DFT results

Compound	Symmetry	Theory	Remark	Mixing enthalpy with respect to P1 Hf₄CN₂ and P1 Ti₄CN₂ [meV/atom]
Ti₅Hf₃C₂N₄	P1	BEEF-vdW	doubtful: it includes the strain energy of another functional's geometry	20.45